Simulation summary

We ran GGA-PBE on 2H-SiC (#186) (input structure: wurtzite (B4)) and found that its energy relative to the P3m1 structure is 2.68 meV/atom.